DFT results

optB88-vdW//rev-vdW-DF2 gives CNC(CH₂)NC adsorbed on Ru(0001) already carrying 7.9 CH adsorbates per square nanometre (surface cell area 1.02 nm²) (remark: the same calculation in rev-vdW-DF2 missed its lab check on clean surfaces; the layer rearranges into a lower form than its reference; the layer has a lower arrangement that the search missed) a formation energy relative to CH₄(g), NH₃(g) and H₂(g) of 5.93 eV and a change in E_ads with respect to the pristine surface (positive = less strongly bound) of 0.56 eV.
LAK on r2SCAN+rVV10 geometries predicts that 2H-stacked MoSe₂ (P63/mmc) in which tantalum substitutes for 2% of the molybdenum atoms (impurity density 3.2×10²⁰ cm⁻³) (non-SOC calculation, bulk layered phase, ordered array of charge-neutral dopants, undoped lattice constants from r2SCAN+rVV10) (remark: not checked against measurements) has a hole–dopant scattering potential (rms matrix element × cell volume) for states 0.44 Å⁻¹ apart and 0.25 eV from the band edge of 120 eV Å³.
transition-state theory on HSE06-D3(BJ)//r2SCAN+rVV10 gives the reaction GeH4(g) → GeH3* + H* (dissociative adsorption) at two top atoms that surface each other across a trough (bare Si and bare Si) on Si(110) with H termination away from the reaction site (1.25 nm² surface cell) (remark: r2SCAN+rVV10 missed its lab check on barriers; a barrierless path may exist; the saddle may be that of another motion) a log₁₀ of the rate of crossing the barrier from the gas, per free site, in s⁻¹, at p = 1 Torr and T = 400 °C of 3.7, a log₁₀ of the rate of crossing the barrier from the gas, per free site, in s⁻¹, at p = 1 Torr and T = 600 °C of 3.5, a log₁₀ of the rate of crossing the barrier from the gas, per free site, in s⁻¹, at p = 1 Torr and T = 800 °C of 3.5 and a log₁₀ of the rate of crossing the barrier from the gas, per free site, in s⁻¹, at p = 1 Torr and T = 1000 °C of 3.4.
r2SCAN-D4/SMD//B3LYP-D4 gives the breaking of the Si-N bond in a cluster model of SiCN, Si(NH₂)₃-N(CH₃)SiH₃, on reaction with H₃PO₄ in the aqueous phase (3 extra explicit H2O, [etchant] = 1 M, associative alternative to the lowest pathway found) (remark: this method missed its lab check; ωB97M-V's Si-N barriers are far below those from measured etch rates) a ΔG‡ at 25 °C (maximum rise in G from the reactants or any prior minimum) of 29.0 kJ mol⁻¹.
LAK on r2SCAN geometries predicts that an O atom (bonded to 1 In, 1 Ga and 2 Zn; 2.95 Å from the defect) at interstitial H (charge -1; as H on metal; nearest metals Zn at 1.7 Å, Zn at 1.8 Å, Ga at 2.2 Å, Zn at 2.9 Å and Zn at 3.1 Å) in amorphous In-Ga-Zn oxide (In:Ga:Zn = 1:1:2) (remark: such values missed their lab check; a learned potential made the glass; usually not the lowest form at this charge; includes a lasting rearrangement of the glass) has a ¹⁷O QCC (C_Q) of 2.22 MHz.
r2SCAN+rVV10 gives a free-standing (111) film of 5 cation layers cut from monoclinic (P21/c) Hf0.5Zr0.5O2 (Hf and Zr in alternate planes, with 1 H2O taken up on each face per 49 Å² cell) (remark: not checked against measurements; sensitive to the arrangement of H; the k-mesh can miss a band edge) a depth of the valence band maximum below the higher of the two surface vacuum levels of 7.04 eV, a lower of the two faces' vacuum levels minus the valence band edge energy of 7.01 eV, a higher-vacuum-level-side electron affinity of 2.67 eV, an E_vac − E_CBM on the side where the vacuum level is lower of 2.65 eV and a calculated energy gap (counting any surface states) of 4.37 eV.
RPBE on rescaled rev-vdW-DF2 geometries gives a single Br_Rh defect on a site 2.2 Å under the stepped (211) surface of Rh (remark: the same calculation in rev-vdW-DF2 missed its lab check on pure metals) a ΔE for host + HBr(g) → host with Br replacing one Rh + ½ H₂(g) + Rh(s) of 3.28 eV and a segregation energy E_seg with respect to the same type of site at a depth of 4.5 Å (negative if this site is favoured) of -0.46 eV.
rev-vdW-DF2//r2SCAN+rVV10 gives the etch step (*O)SiF3 + HF(g) + H2O(g) → *OH + H2O(g) + SiF4(g) (HF breaking the last Si-O back bond, with H2O as the proton's relay; once the site has reacted with 2 HF) on amorphous SiO₂ surface with 1.4 free OH/nm² (initial d(Si-F) = 1.56, 1.57, 1.58 Å and d(Si-O) = 1.59 Å at the reacting Si, 1.59 Å bond broken, cell area 1.45 nm²) (remark: r2SCAN+rVV10 missed its lab check on barriers; a higher saddle may lie on the way; one patch of a glass that a learned potential made; one site of one small amorphous model; the saddle covers only a later part of the step; the saddle covers only part of the step; the surface is metastable, as it has a lower form) a reverse barrier from the adsorbed products of 0.42 eV.
r2SCAN+rVV10//rev-vdW-DF2 gives the dissociation step *cyclo[CH(SiH₃)CHCHCHCH] → *C5H5 + *SiH₃ on TiSi(210) (Si-terminated, axes b < c < a) (remark: the same calculation in rev-vdW-DF2 missed its lab check) an ETS − EIS, with the adsorbed reactant as initial state of 0.46 eV and a saddle-point energy with respect to the gaseous reactant of -1.31 eV.
DFT-LDA predicts that an R-type GaSe bilayer shifted halfway from AbbA BccB to AbbA CaaC stacking (registry given bottom first, anions in caps, symmetric dual-gate FET doping, electronic T = 300 K, frozen ions) (remark: not checked against measurements) has an electronic free energy relative to AbbA BccB stacking with 3×10¹³ electrons per cm² of 14.86 meV per unit cell.
PBEsol + Boltzmann transport with a constant mean free path predicts that L12 LaTl3 (Pm-3m) (r2SCAN structure) (remark: not checked against measurements) has a transverse orbital magnetoresistance Δρ/ρ at Bλ = 100 T nm (averaged over three axes) of 3.7 %, a transverse orbital magnetoresistance Δρ/ρ at Bλ = 1000 T nm (averaged over three axes) of 62 %, an ordinary (orbital) longitudinal magnetoresistance averaged over three axes at a field–mean-free-path product of 100 T nm of 2.1 % and an ordinary (orbital) longitudinal magnetoresistance averaged over three axes at a field–mean-free-path product of 1000 T nm of 32 %.
rev-vdW-DF2//r2SCAN+rVV10 gives the reaction [C4H7O]* + Mo(NtBu)2(NMe2)2 → NMe2* + [C4H7O]Mo(NtBu)2(NMe2)* (Mo(NtBu)2(NMe2)2 = bis(tert-butylimido)bis(dimethylamido)molybdenum) at a full inhibitor layer of butanal (bound by butanal → C4H7O* + ½ H2; 4.0 per nm²) on bare W(110) (1.48 nm² cell) (remark: not checked against measurements; a higher saddle may lie on the way; the top may be a constrained point on the way into the layer) an ETS relative to the separated reactants of 3.35 eV and a transition-state energy relative to the adsorbed state of 3.91 eV.